At the vdW-DF3-opt1 level, the point defect Ru_Al (site 1 of 3) in ZrGa2-type Al2Ti (substituted fraction x = 1/24) shows a density of states within about 0.4 eV of the Fermi energy of 0.560 states/eV per atom.
At the HSE06 level, the point defect Cr_Mo (next to 6 Mo, 4 Nb and 4 Ti) in monoclinic Mo3NbTi2 in C2, #5 (substituted fraction x = 1/12) shows a density of states within about 0.4 eV of the Fermi energy of 0.653 states/eV per atom.
At the HSE06 level, Hf substituting for Ta (next to 7 Mo, 4 Ta and 3 W) in Ta4W2Mo3 in P-3m1 (25% Hf) shows a density of states within about 0.4 eV of the Fermi energy of 0.641 states/eV per atom.
According to LDA, the point defect O_N in tetragonal Al2NP in P-4m2, #115 (substituted fraction x = 1/8) has a density of states within about 0.4 eV of the Fermi energy of 0.064 states/eV per atom.
According to r²SCAN+rVV10, trigonal Al2CuNi3Ti2 in P3m1, #156 has a density of states within about 0.4 eV of the Fermi energy of 0.522 states/eV per atom.
According to r2SCAN, the point defect Zn_Ag in cubic Cu4AgTb in F-43m, #216 (substituted fraction x = 1/4) has a density of states within about 0.4 eV of the Fermi energy of 1.024 states/eV per atom, a spin polarization P close to the Fermi level of -57.25 %, a total spin magnetic moment of the cell of 24.58 μB and a largest single-site spin moment (m_max) of 6.058 μB.
At the N12 level, NiCu7 in P2/m shows a density of states within about 0.4 eV of the Fermi energy of 0.401 states/eV per atom.
According to r2SCAN, tetragonal TaCaGe in P4/nmm, #129 has a density of states within about 0.4 eV of the Fermi energy of 0.556 states/eV per atom.